DFT results

At the r2SCAN+rVV10 level, the reaction [C8H17O3P]H* + Ru(EtCp)2 → [C8H17O3P]Ru(EtCp)* + EtCpH (Ru(EtCp)2 = bis(ethylcyclopentadienyl)ruthenium) at a full inhibitor layer of octylphosphonic acid (bound by OctPO3H2 + OH* → PC8H18O3* + H2O; 4.1 per nm²), less one molecule per cell, on amorphous SiO₂ with 4.1 OH/nm² (1.45 nm² cell) (remark: not checked against measurements; a higher saddle may lie on the way; from a constrained structure, not a true saddle; one patch of a glass that a learned potential made; the reference layer relaxed to a lower form; the slab has a lower form) shows a TS energy relative to separated reactants of 2.13 eV and a barrier height measured from the adsorbed state of 2.87 eV.

According to transition-state theory on HSE06-D3(BJ)//r2SCAN+rVV10, the reaction [C6H4N3]* + HfCp(NMe2)3 → NMe2* + [C6H4N3]Hf(C5H5)(NMe2)2* (HfCp(NMe2)3 = (cyclopentadienyl)tris(dimethylamido)hafnium) at a full inhibitor layer of benzotriazole (bound by benzotriazole + OH* → C6H4N3* + H2O; 4.2 per nm²) on amorphous HfO₂ with 6.7 OH/nm² (1.19 nm² cell, gas at 10 Pa) (remark: not checked against measurements; a higher saddle may lie on the way; a product has no bond to the surface, and might desorb; from a constrained structure, not a true saddle; one patch of a glass that a learned potential made; with estimated vibrations) has a log k_b (base 10, backward reaction, s⁻¹) at 250 °C of -14.9.

At the transition-state theory on optB88-vdW//r2SCAN+rVV10 level, the reaction Mo(CO)6 → Mo(CO)5* + CO* at a full inhibitor layer of 1,3-dimethylimidazol-2-ylidene (bound by IMe → C5H7N2* + ½ H2; 3.4 per nm²), less one molecule per cell, on clean TiN(100) surface (1.78 nm² cell, gas at 10 Pa) (remark: not checked against measurements; from a constrained structure, not a true saddle; with estimated vibrations) shows an Arrhenius activation energy at 250 °C, relative to the adsorbed state of 0.90 eV, a log10 of the rate constant from the adsorbed state in s⁻¹ at 250 °C of 4.4, a log k_b (base 10, backward reaction, s⁻¹) at 250 °C of 6.7 and a log10 of the forward rate per site in s⁻¹ at 250 °C, ignoring the reverse reaction of 0.2.

At the transition-state theory on r2SCAN+rVV10 level, the reaction HfCl4 → HfCl4 (which only trades Cl with the surface, and is left with no bond to it) on Cu(100), with half a layer of Cl in fourfold hollows (c(2×2)) (1.01 nm² cell, gas at 10 Pa) (remark: this method missed its lab check on sticking probabilities) shows an Arrhenius activation energy at 250 °C, relative to the adsorbed state of 1.07 eV, a log₁₀ of the Arrhenius prefactor for the surface reaction starting from the adsorbed state, in s⁻¹, at 250 °C of 11.4, a log10 of the rate constant from the adsorbed state in s⁻¹ at 250 °C of 1.1 and a log10 of the forward rate per site in s⁻¹ at 250 °C, ignoring the reverse reaction of -7.6.